Computed values

Q: What does r²SCAN give for LaAgTiO4 in P4/nmm (at 9 GPa)?
A: The theoretical E_gap is 2.16 eV.

Q: What does GAM give for beta-Mn2V2O7 in C2/m?
A: The lowest Γ-point phonon frequency excluding acoustic modes (imaginary reported as negative) is 62.72 cm⁻¹.

Task: estimate the PBEsol result for Mo12IrPt3 in Fm-3.
Answer: volume 15.2 Å^3/atom

Q: What does r²SCAN+D3(BJ) give for C4HN5 in P2_1/c (+2.4% biaxial strain in the (010) plane, other dimensions held)?
A: The electron effective mass m* is 3.00 m_0.

Q: What does rVV10 give for C7H3F2P in P21/m?
A: The theoretical E_gap is 2.39 eV.

Task: estimate the r²SCAN result for MnCo3Ni12 in P4/mmm (remark: doubtful: the cell isn't fully relaxed).
Answer: density of states within about 0.4 eV of the Fermi energy 0.930 states/eV per atom, degree of spin polarisation around E_F -69.09 % and largest atomic spin magnetic moment 3.656 μB

Task: estimate the TM result for Ca2HgO3 in Immm.
Answer: heat of formation -2.18 eV/atom

Task: estimate the PBEsol result for GeMg4O5 in I4/mmm.
Answer: refractive index at a wavelength of 589 nm 2.203, extinction coefficient at 589 nm 0.480, refractive index at a wavelength of 193 nm 2.077 and extinction coefficient at 193 nm 1.053

Q: What does PBEsol give for Li5HF4 in R-3m (+4.5% biaxial strain in the (0001) plane, other dimensions held)?
A: The theoretical smallest direct gap is 5.407 eV.

Q: What does PET-OMat-S (machine-learned potential) give for Ba3V2O7 in I4/mmm (remark: without LO-TO splitting)?
A: The top zone-centre optical mode is 597 cm⁻¹.

Q: What does PBEsol give for Ni2Pt in P-3m1?
A: The v_L (polycrystal) is 5.216 km s⁻¹, the shear sound speed (polycrystalline) is 2.746 km s⁻¹ and the Debye temperature from elastic wave velocities is 396.2 K.

Q: What does HSE06 give for IrCu2Al3 in P-3m1 (remark: doubtful: it includes the strain energy of another functional's geometry)?
A: The heat of formation is -0.57 eV/atom.

Task: estimate the HLE17 result for CsCuIrCl6 in P312.
Answer: largest atomic spin magnetic moment 0.373 μB

Q: What does SevenNet-l3i5 (machine-learned potential) give for Au2GaGe2 in Cmc21?
A: The lowest Γ-point phonon frequency excluding acoustic modes (imaginary reported as negative) is 24.16 cm⁻¹.

Task: estimate the r²SCAN result for CaSF in C2/m.
Answer: lowest Γ-point phonon frequency excluding acoustic modes (imaginary reported as negative) 101.8 cm⁻¹, orientationally averaged electronic relative permittivity ε_r,∞ 3.335 and static refractive index n(0) averaged over directions 1.826

Task: estimate the r²SCAN+rVV10 result for MoWCoNi2Si4 in C2 (C2 order with 100% unlike pairs).
Answer: density of states within about 0.4 eV of the Fermi energy 0.452 states/eV per atom and energy relative to the ordered Cm structure -0.815 meV/atom